Simulation summary

formula, space group, case, method, remark, result
Pt2AuSn4, -, "(0001)-oriented film, roughly 9 angstroms thick, using the ordered phase's crystallographic axes, outermost tin atoms replaced by silicon", DFT-PBEsol, -, mean distance to the nearest neighbour 2.658 Å; height between the outermost atoms 6.407 Å; distance from a replaced site to the nearest atom of the rest of the film 2.575 Å
monoclinic Cd2HgSe2Te, "Cm, no. 8", "(010) surface plane, 8.8 Å slab", hybrid DFT (HSE06), -, mean distance to the nearest neighbour 2.637 Å; distance between the film's outermost nuclei 7.380 Å; shortest distance between two atoms 2.590 Å
tetragonal LaAgGa2Al, "I-4m2, no. 119", "(100) surface plane, 8.5 Å slab", DFT (r2SCAN), -, mean distance to the nearest neighbour 2.687 Å; distance between the film's outermost nuclei 6.673 Å; shortest distance between two atoms 2.497 Å
Ru3Rh3Co, R3m, "(11-20) surface, 4.0 Å film", DFT (r2SCAN), doubtful, mean distance to the nearest neighbour 2.465 Å; distance between the film's outermost nuclei 2.543 Å; shortest distance between two atoms 2.230 Å
tetragonal SrCa5Zn4, "P4/mmm, no. 123", "(101) surface plane, 10.8 Å slab", DFT (r2SCAN), -, mean distance to the nearest neighbour 3.088 Å; distance between the film's outermost nuclei 9.933 Å; shortest distance between two atoms 2.584 Å
perovskite YbCoO3, -, "(001) surface plane, 10.0 Å slab", DFT (r2SCAN), -, mean distance to the nearest neighbour 1.942 Å; distance between the film's outermost nuclei 9.192 Å; shortest distance between two atoms 1.828 Å
orthorhombic Ca3Pd, "Pnma, no. 62", "(010) surface plane, 9.6 Å slab", DFT (r2SCAN), -, mean distance to the nearest neighbour 2.954 Å; distance between the film's outermost nuclei 8.204 Å; shortest distance between two atoms 2.941 Å
monoclinic Au3Sn2Sb, "C2/c, no. 15", "(110) surface plane, 13.1 Å slab", DFT (r2SCAN), -, mean distance to the nearest neighbour 2.735 Å; distance between the film's outermost nuclei 11.44 Å; shortest distance between two atoms 2.653 Å
MgYPd, Pnma, "(001) surface, 4.3 Å film", DFT (r2SCAN), -, mean distance to the nearest neighbour 2.688 Å; distance between the film's outermost nuclei 2.592 Å; shortest distance between two atoms 2.650 Å
tetragonal TiFe2Co5, "I4/mmm, no. 139", "(100) surface plane, 7.7 Å slab", DFT (r2SCAN), doubtful, mean distance to the nearest neighbour 2.415 Å; distance between the film's outermost nuclei 6.287 Å; shortest distance between two atoms 2.331 Å
tetragonal Y5Pd4In, "P4/mmm, no. 123", "(101) surface plane, 3.4 Å slab", DFT-PBEsol, -, mean distance to the nearest neighbour 2.727 Å; distance between the film's outermost nuclei 4.114 Å; shortest distance between two atoms 2.624 Å
Na2CrO4, I-42m, "(100) surface, 8.3 Å film", hybrid DFT (HSE06), -, mean distance to the nearest neighbour 1.800 Å; distance between the film's outermost nuclei 7.374 Å; shortest distance between two atoms 1.608 Å
trigonal ZrNb2MoN4, "P3m1, no. 156", "(11-20) surface plane, 6.0 Å slab", DFT (r2SCAN), -, mean distance to the nearest neighbour 2.061 Å; distance between the film's outermost nuclei 4.652 Å; shortest distance between two atoms 1.961 Å
half-Heusler TmAuSn, -, "(110) surface plane, 4.7 Å slab", DFT-PBEsol, -, mean distance to the nearest neighbour 2.806 Å; distance between the film's outermost nuclei 2.577 Å; shortest distance between two atoms 2.805 Å
monoclinic Au8CuGe2, "C2/m, no. 12", "(010) surface plane, 10.6 Å slab", DFT-PBEsol, -, mean distance to the nearest neighbour 2.658 Å; distance between the film's outermost nuclei 9.559 Å; shortest distance between two atoms 2.571 Å
monoclinic SrScAgTe3, "P2_1/m, no. 11", "(010) surface plane, 8.5 Å slab", hybrid DFT (HSE06), -, mean distance to the nearest neighbour 2.847 Å; distance between the film's outermost nuclei 8.177 Å; shortest distance between two atoms 2.718 Å